According to r2SCAN meta-GGA, BaZn2F7 (Cmmm) has a mean Bader charge (Ba) of 1.76 e, a mean Bader charge (Zn) of 1.64 e and a mean Bader charge (F) of -0.72 e.